## beta-Si3N4 [P63/m], B on Si's site next to C on N's site, on the N site with 3 Si neighbours at a mean 1.73 Å, net spin 0 μB at charge +2 and 1 μB at charge +1
r²SCAN results
remark: a lower electronic state was found; one charge would lose its carrier to a band; such values missed their lab check
full width at half maximum of the emission band at 0 K for electron capture at charge +2: 0.62 eV

## rearranged, initially bare monoclinic HfO2(001) surface at an adsorbed HBr coverage of 11.4 nm⁻², 1.05 nm² surface cell
HSE06//r²SCAN+rVV10 results
remark: a rebuilt layer, which a real surface needn't reach
highest occupied energy level in the top half of the slab with respect to vacuum: -8.03 eV
conduction band minimum of the slab's upper half relative to vacuum: -3.34 eV

## a 6-atom Nb cluster on bare rutile TiO2(110), lowest form found, unreacted with the surface
HSE06+D3(BJ)//r²SCAN+rVV10 results
remark: the same calculation in r2SCAN+rVV10 missed its lab check; rests on an intact structure that is metastable against reacting with the surface; the program warned about an electronic state; depends on the slab's thickness
binding energy per atom relative to isolated adatoms (positive = bound): 1.24 eV
cluster binding energy per atom with respect to atoms in vacuum (> 0 if bound): 5.43 eV
splitting energy into 4-atom + 2-atom adsorbed clusters: 0.82 eV

## bond-switching model of amorphous SiO2 at normal density, reaction Si-O + HCl → Si-Cl + H-O of one molecule with one Si-O bond, product structure from scission of a representative 1.62 Å bond in a 156° Si–O–Si bridge, target Si originally bound to 4 O, departing O to 2 Si
r²SCAN+rVV10 results
remark: the glass is a bond-switching model; the attacked bond doesn't fully break
leaving-group distance d(Si–O_lg) at the attacked Si: 1.81 Å
Si(attacked)–Cl(molecule) distance: 2.23 Å
internuclear distance r from the transferred H to the Cl of the attacking molecule: 3.67 Å
distance of the transferred hydrogen atom from the leaving oxygen atom: 1.03 Å

## Ru(acac)2(CO)2 adsorbed on Ru(10-15) precovered with 10.6 B per nm², 1.69 nm² cell, acac: acetylacetonate
RPBE//rev-vdW-DF2 results
remark: the same calculation in rev-vdW-DF2 missed its lab check on clean surfaces; the surface itself rearranges; the search may have missed a lower arrangement of the layer
adsorption energy, with more negative values meaning stronger binding: -0.05 eV

## H-capped Ge(111) surface, one H per top-layer Ge atom, reaction Ge-H* + SiH3(NiPr2) → Ge-SiH3* + HNiPr2 (ligand exchange on a hydrogen-ended surface), 1.25 nm² surface cell
ωB97M-V//r²SCAN+rVV10 results
remark: not checked against measurements
energy of adsorption before reaction, with negative values for bound states: -0.54 eV
E_rxn (separated products vs. separated reactants): -0.11 eV
E_rxn with the gaseous product still adsorbed, relative to the separated reactants: -0.31 eV
desorption energy E_des (gaseous product): 0.20 eV

## loss of one H atom from adsorbed CH3CH2I to the Mo(110) surface, leaving CH2CH2I* and H*, at an iodine precoverage of 5.3 atoms per nm², surface cell area 1.12 nm²
harmonic transition-state theory on r²SCAN+rVV10//rev-vdW-DF2 results
remark: the same calculation in rev-vdW-DF2 missed its lab check on clean surfaces' barriers; the barrier may be too high, as the path starts above the reactants' lowest state; the saddle is mainly another motion than the bond's breaking; further bonds break past the saddle
log10(kf/s⁻¹) at 200 °C: 6.2
log10(kf/s⁻¹) at 300 °C: 7.3
log10(kf/s⁻¹) at 400 °C: 8.1

## bare Si(100), with buckled dimers (p(2×2)), Ta atom (bonded to 4 N, and to Si of the surface) of intact adsorbed Ta(NtBu)(NEt2)3, coverage 0.42 per nm²
r²SCAN ΔSCF on r²SCAN+rVV10 geometries results
remark: not checked against measurements; at best metastable, as a reacted form is lower; less sure, as electrons probably drifted into a level that the hole pulls down; less sure for a transition metal in a compound
core-level Ta 4f7/2 binding-energy shift (relative to Ta bonded to 4 N in gaseous Ta(NtBu)(NEt2)3): 0.78 eV
final-state (screening) part of the Ta 4f7/2 shift (relative to Ta bonded to 4 N in gaseous Ta(NtBu)(NEt2)3): -1.69 eV

## single Co adatom on Al(111) with Bi in a quarter of its top layer
r²SCAN+rVV10 results
remark: the adatom is metastable, as it's lower once it enters or rearranges the surface; the adatom is partly embedded, or the surface buckles under it; the added element's arrangement is assumed
d(ad–Al), shortest, most stable site: 2.27 Å
height above the topmost atom of the clean surface at the most stable adsorption site: 0.26 Å
size of the adatom's Hirshfeld spin moment at its lowest-energy binding site: 0.68 μB

## bixbyite In2O3 [Ia-3], N on O's site next to a vacancy of In, charge 0, spin 1, on the In site with 6 O at a mean 2.19 Å, about C1 symmetry, nucleus: O with 4 In at 2.17 to 2.22 Å, 2.91 Å from the atom with the most spin
HSE results
remark: the sign means little, as η is near 1
eQV_zz/h at the ¹⁷O nucleus: -0.95 MHz
η: 0.91

## cubic (zinc-blende) ZnS(110) with H2S adsorbed two-thirds molecularly and one-third dissociatively as SH and H, at one molecule per surface Zn site, band of the less bonded S-H stretch of hydrogen-bonded SH2 bonded to Zn (the higher in wavenumber of 2 such; one mode per cell) at the reacting site after the step S-H* + SiMe3(NMe2) → S-SiMe3* + HNMe2, cell area 1.2 nm²
rev-vdW-DF2 results
remark: the product may have lower forms
average interatomic distance in the bonds that stretch: 1.372 Å

## H adatom on Si-terminated tetragonal MoSi2(112) at a CH3 precoverage of 6.5 nm⁻², surface cell area 1.24 nm²
optB88-vdW//rev-vdW-DF2 results
remark: the same calculation in rev-vdW-DF2 missed its lab check on clean surfaces; the surface itself rearranges; an adsorbed state may be short-lived; the layer has a lower arrangement that the search missed; may include a further rebuilding of the surface
E_form (ref. H2(g)): -0.35 eV
change in adsorbate binding energy from the clean surface (positive = weakened, negative = strengthened): 0.18 eV

## corundum (alumina), Ta_Al defect, charge +1, spin 1/2, about C1 symmetry, nucleus: O with 3 Al at 1.86 to 2.04 Å and 1 Ta at 2.09 Å, 2.09 Å from the atom with the most spin
r²SCAN on HSE06 geometries results
eQV_zz/h at the ¹⁷O nucleus: 2.64 MHz
∫(ρ↑ − ρ↓) dV over the atom's Voronoi cell: 0.046 electrons

## 3C-silicon carbide, B_Si–H_i pair, 3C polytype, charge 0, C3v symmetry, local vibrational mode: the 2nd highest of 2, in a phonon gap
RPBE at r²SCAN's lattice results
remark: its lab check passed, but had no case like this
harmonic wavenumber: 658 cm⁻¹

## hexagonal La2O3(0001) hydroxylated to 10.0 OH groups/nm², C atom (in C6H19N3OTa; bonded to 3 H and N; one of 6 alike) of the adsorbed product of the step O-Ta(NMe2)4* + H2O → O-Ta(NMe2)3(OH)* + HNMe2 (earlier: Ta(NMe2)5 binds at O-H and loses NMe2 as HNMe2), areal coverage of 0.83 per square nanometer
r²SCAN+rVV10 results
remark: one of several forms of this termination; the surface is metastable, as it has a lower form; the product may have lower forms
length of the shortest carbon–hydrogen bond: 1.09 Å
d_max(C–H): 1.10 Å
bond length d(C-N): 1.45 Å
height z (z = 0 at the top heavy atom of the adsorbate-free surface): 3.4 Å

## wurtzite Al0.67Sc0.33N(0001) capacitor with short-circuited Pt(111) electrodes, 8 cation planes thick, ordered alloy with zigzag chains of the rarer cation, fcc Pt strained to fit the film, abrupt single-domain model, with Ta in place of the metal of the electrode's first plane at its top interface
PBEsol with a finer k-mesh on r²SCAN+rVV10 geometries results
remark: not checked against measurements; an electrode reconstructed
areal energy difference ΔE/A (polarised up minus polarised down): 2.42 J/m2